First-principles data

GGA-PBE run on Mg4Zn2O5Cl in Cm, short dopant–dopant distance (remark: doubtful: the cells may differ in a second way, such as a distortion that only some of them made, so their differences needn't come from the stated change) finished: shortest distance between the two Cl atoms = 3.337 Å
GGA-PBEsol run on Cd5ZnS2Se4 in P3m1, neutral Zn self-interstitial, 36-atom cell, μ_i = μ_i(pure element) finished: formation energy = 1.69 eV
rVV10 run on theta-Al2Cu in I4/mcm, (101) facet, thickness t = 9.4 Å finished: density of states within about 0.2 eV of the Fermi level = 0.408 states/eV per atom
PBE+D3(BJ) run on 2H-tantalum disulphide in P63/mmc, 2D sheet, N = 4 layers finished: density of states within about 0.2 eV of the Fermi level = 0.735 states/eV per atom
PET-OMat-S (machine-learned potential) run on WMoSi4 in C2/m (remark: without LO-TO splitting) finished: highest zone-center phonon frequency = 428 cm⁻¹
GGA-PBEsol run on GaAl3O6 in R3, Hg substituting for Ga, 1 in 4 finished: lattice constant a = 4.884 Å, lattice constant c = 13.21 Å, mean distance from the doped site to its 6 nearest neighbours = 2.226 Å, change in volume per atom = 2.684 %
r2SCAN+D3(BJ) run on AuAg9In2 in P4/mmm, neutral In-on-Ag antisite (site 2 of 4), periodic cell with 24 atoms (remark: doubtful) finished: density of states within about 0.4 eV of the Fermi level = 0.277 states/eV per atom
GGA-PBEsol run on Hf3ZrO8 in P-42m, neutral vacancy on the O sublattice (10-fold site), periodic cell with 24 atoms finished: mean outward shift of the defect site's first shell of neighbours = -0.042 Å, largest shift of a host atom = 0.102 Å
PET-OMat-S (machine-learned potential) run on FeCoNi in P3m1 finished: lowest optical phonon at the zone centre (negative if imaginary) = 100.2 cm⁻¹
GGA-PBEsol run on Sb4AsPS4 in Cm, (010) surface, 7.9 Å film finished: surface energy = 0.54 J/m²
GGA-PBE run on xenotime-type scandium(III) phosphate, (110) facet, thickness t = 9.4 Å finished: ionization potential = 7.85 eV
r²SCAN run on Zr2O2TeS in P21 finished: bulk modulus = 122 GPa